Crystal, Space group, System, Theory, Remark, Result
HfFe5Sn2Ge2, Cm, -, RPBE, -, mean density of states in a window of roughly ±0.2 eV centred on EF 0.682 states/eV per atom; electron spin polarization in an energy window around EF -28.57 %; maximum site-projected spin moment 2.472 μ_B
Ni4AgCuSn2, R-3m, +0.75% uniaxial strain along [0001], AM05, -, mean density of states in a window of roughly ±0.2 eV centred on EF 0.524 states/eV per atom
Ti3Al4, C2/m, -, PBE, -, mean density of states in a window of roughly ±0.2 eV centred on EF 0.732 states/eV per atom
Cs3Rb, Fm-3m, biaxially strained by -1% in the (111) plane, r2SCAN, -, mean density of states in a window of roughly ±0.2 eV centred on EF 0.989 states/eV per atom; average band velocity magnitude at EF 4.664 10⁵ m/s
TiNbRu2, Fm-3m, at p = 15 GPa, PBEsol, doubtful, mean density of states in a window of roughly ±0.2 eV centred on EF 0.744 states/eV per atom
GdLaAg4Sn4, P4mm, +2% biaxial strain in the (110) plane, PBEsol, doubtful, mean density of states in a window of roughly ±0.2 eV centred on EF 0.597 states/eV per atom; electron spin polarization in an energy window around EF -36.50 %
TaSbF, P3m1, -, r2SCAN+rVV10, -, mean density of states in a window of roughly ±0.2 eV centred on EF 0.353 states/eV per atom; average band velocity magnitude at EF 6.158 10⁵ m/s
Ag2Cu2Al, I4mm, -0.8% biaxial strain in the (001) plane, PBEsol, -, mean density of states in a window of roughly ±0.2 eV centred on EF 0.261 states/eV per atom; strain energy 0.070 meV atom⁻¹; average of the two in-plane principal stresses (tension taken as positive) -0.215 GPa
CrMnO4, Cmmm, -, LDA, -, mean density of states in a window of roughly ±0.2 eV centred on EF 0.700 states/eV per atom; electron spin polarization in an energy window around EF -15.67 %; maximum site-projected spin moment 2.742 μ_B
L1₂-ordered Pt3Ag, -, -, PBE, -, mean density of states in a window of roughly ±0.2 eV centred on EF 0.869 states/eV per atom
BaTi2HfO6, R32, at p = 6 GPa, r2SCAN, -, mean density of states in a window of roughly ±0.2 eV centred on EF 0.302 states/eV per atom; electron spin polarization in an energy window around EF 74.28 %; maximum site-projected spin moment 0.748 μ_B
Ba3Al2Si2, Immm, biaxially strained by -0.5% in the (001) plane, PBEsol, -, mean density of states in a window of roughly ±0.2 eV centred on EF 0.533 states/eV per atom; strain energy 0.436 meV atom⁻¹; average of the two in-plane principal stresses (tension taken as positive) -0.385 GPa
Pd3Au2InSn2, Pmm2, -, rVV10, -, mean density of states in a window of roughly ±0.2 eV centred on EF 0.330 states/eV per atom
PtNiTe2, P-3m1, "uniaxial ε_[1-100] = +1.5%, ε⊥ = 0", LDA, -, mean density of states in a window of roughly ±0.2 eV centred on EF 0.657 states/eV per atom
Pd3Co3Si2Ge, Pm, "[001], [010] shear strain component = +6.75%", revTPSS, -, mean density of states in a window of roughly ±0.2 eV centred on EF 0.660 states/eV per atom; electron spin polarization in an energy window around EF -49.10 %; maximum site-projected spin moment 1.287 μ_B
MnRhNiSn, F-43m, biaxially strained by +3% in the (111) plane, PBEsol, -, mean density of states in a window of roughly ±0.2 eV centred on EF 0.763 states/eV per atom; average band velocity magnitude at EF 4.011 10⁵ m/s; electron spin polarization in an energy window around EF -31.19 %; maximum site-projected spin moment 3.548 μ_B; strain energy 24.55 meV atom⁻¹; average of the two in-plane principal stresses (tension taken as positive) 8.892 GPa
gamma-TiH, P4_2/mmc, at p = 10 GPa, PBEsol, -, mean density of states in a window of roughly ±0.2 eV centred on EF 0.538 states/eV per atom; average band velocity magnitude at EF 2.726 10⁵ m/s
Cu2GaBSi2, P-6m2, -, PBEsol, -, mean density of states in a window of roughly ±0.2 eV centred on EF 0.266 states/eV per atom
rhombohedral Sb, R-3m, under uniaxial strain of -1.5% in the [1-100] direction, PBE, doubtful, mean density of states in a window of roughly ±0.2 eV centred on EF 0.077 states/eV per atom
PdTaNbS6, -, "two-dimensional crystal, +6% uniaxial strain along the shortest lattice vector", PW91, -, mean density of states in a window of roughly ±0.2 eV centred on EF 0.086 states/eV per atom
Ni3Ag3Sn2, Pm, under uniaxial strain of +1.6% in the [100] direction, PBEsol, -, mean density of states in a window of roughly ±0.2 eV centred on EF 0.478 states/eV per atom; strain energy 0.841 meV atom⁻¹; σ_uniaxial (tensile > 0) 1.181 GPa
Si5Ge4Sn, R3m, at 4 GPa, LDA, -, mean density of states in a window of roughly ±0.2 eV centred on EF 0.095 states/eV per atom
Ni2GaBi, Pmn2_1, "uniaxial ε_[001] = +1.5%, ε⊥ = 0", PBE, -, mean density of states in a window of roughly ±0.2 eV centred on EF 0.623 states/eV per atom; strain energy 1.474 meV atom⁻¹; σ_uniaxial (tensile > 0) 1.954 GPa
Ti5Al2C3, R-3m, biaxially strained by +1% in the (10-10) plane, PBEsol, -, mean density of states in a window of roughly ±0.2 eV centred on EF 0.336 states/eV per atom; strain energy 2.816 meV atom⁻¹; average of the two in-plane principal stresses (tension taken as positive) 3.464 GPa
Ba2BiNbO6, P4/mmm, at 1.5 GPa, LDA, -, mean density of states in a window of roughly ±0.2 eV centred on EF 0.125 states/eV per atom
IrRhCu6, P-6m2, -, r2SCAN+SOC, -, mean density of states in a window of roughly ±0.2 eV centred on EF 0.831 states/eV per atom
WMoN2, P-6m2, -, rSCAN, -, mean density of states in a window of roughly ±0.2 eV centred on EF 0.549 states/eV per atom; average band velocity magnitude at EF 6.211 10⁵ m/s
TiVMoSi6, P2, -, PBE, -, mean density of states in a window of roughly ±0.2 eV centred on EF 0.403 states/eV per atom
Ba2ZrNbO6, P4/mmm, biaxially strained by -2.4% in the (100) plane, PBEsol, -, mean density of states in a window of roughly ±0.2 eV centred on EF 0.196 states/eV per atom; strain energy 21.05 meV atom⁻¹; average of the two in-plane principal stresses (tension taken as positive) -10.25 GPa
BaCaNb2O6, P4/mmm, biaxially strained by -3% in the (001) plane, r2SCAN, -, mean density of states in a window of roughly ±0.2 eV centred on EF 0.239 states/eV per atom
WMoSi4, C2/m, under uniaxial strain of -1% in the [100] direction, RPBE, "doubtful: the average over energy may be far from the value at the Fermi level itself, and can even change the other way", mean density of states in a window of roughly ±0.2 eV centred on EF 0.080 states/eV per atom
RuRh, P2/m, same cell size and shape as RuCo, AM05, -, mean density of states in a window of roughly ±0.2 eV centred on EF 0.850 states/eV per atom